formula  symmetry  functional  static refractive index n(0)  ε_∞  real part of the complex refractive index at 589 nm  birefringence in the long-wavelength limit  optical anisotropy Δn (589 nm)  Abbe's number  observed
monoclinic KPb2P5O15  Pc, #7  r2SCAN shifted to the HSE06 gap  1.71  2.92  1.73  0.012  0.013  49  -
PbZrO3  P4mm  r2SCAN shifted to the HSE06 gap  2.30  5.27  2.38  0.022  0.023  23  PbZrO3 (Pbam): refractive index = 2.18 (at 589 nm, middle principal value), electronic permittivity = 4.8